First-principles data

| crystal | symmetry | case | theory | remark | result |
|---|---|---|---|---|---|
| Al2AsGa3Sb4 | R3m | -1.6% axial strain in the [0001] direction | PET-MAD-S 1.6 (machine-learned potential) | - | min. optical phonon freq. at Γ (imag. as negative) 33.07 cm-1 |
| PdRuSc2 | P4/mmm | - | hybrid DFT (HSE06) | - | volume per atom 17.0 A^3/atom |
| gamma'-CMo | P6_3/mmc | - | DFT (LDA) | - | volume per atom 10.1 A^3/atom |
| SbTiZn | P4/nmm | - | DFT-PBEsol | - | in-plane ρλ product 9.426 10⁻¹⁶ Ω m²; ρ0 × λ (∥ c) 13.34 10⁻¹⁶ Ω m²; Voigt-Reuss-Hill Poisson ratio ν_VRH 0.344 |
| AgGa3La2 | Cm | - | SG4 | - | density of states N(E) averaged over approximately EF ± 0.2 eV 0.505 states/eV per atom |
| ordered Mg0.6Zn0.4O | R-3m | -1.6% (0001) biaxial strain | DFT (r2SCAN) | - | strain component in the direction normal to (0001) 0.872 % |
| La3S3SeTe2Tl3 | Cm | - | DFT (r2SCAN) | - | effective mass of electrons 0.96 m0 |
| In6NP5 | Pmm2 | - | DFT-PBEsol | without LO-TO splitting | top zone-centre optical mode 490 cm-1 |